Calculated properties

Formula  System  Functional  Remark  ΔH_298K for the reaction [eV]
the reaction MoO2Br2(g) + 2/3 NH3(g) → Mo(s) + 1/3 N2(g) + O2(g) + 2 HBr(g)  -  ωB97M-V with measured sublimation enthalpies  this method missed its lab check  4.21
reaction IrH(CO)4(g) + 4 O3(g) → Ir(s) + 4 CO2(g) + 1/2 H2(g) + 4 O2(g)  -  ωB97M-V with measured sublimation enthalpies  this method missed its lab check  -17.62
the reaction Ru(MeCp)2(g) + 10/3 HCHO(g) → Ru(s) + 6 C2H2(g) + 10/3 CO(g) + 13/3 H2(g)  -  CCSD(T) with measured sublimation enthalpies  -  12.69
reaction Rh(acac)(cod)(g) + 11 HCOOH(g) → Rh(s) + 24 CO(g) + 41/2 H2(g)  acac: acetylacetonate, cod: 1,5-cyclooctadiene  ωB97M(2) with measured sublimation enthalpies  the same calculation in ωB97M-V missed its lab check  19.09
reaction MoCl₄(gas) + 4 SiH₃N(CH₃)₂(gas) ⟶ MoSi₂(solid) + 4 HN(CH₃)₂(gas) + 2 SiCl₂(gas) + 4 H₂(gas)  -  ωB97M-V with measured sublimation enthalpies and rev-vdW-DF2's formation energy of the solid  this method missed its lab check  -1.22